Calculated properties

1. Mn2CoS2O4 in Cm: HSE06 total magnetic moment per atom 0.58 μB per atom
2. iron germanide Fe$_5$Ge in P$\bar{3}$m1, (11$\bar{2}$0) facet, 4.0-Å-thick slab: GGA-PBEsol total magnetic moment per atom 1.98 μB per atom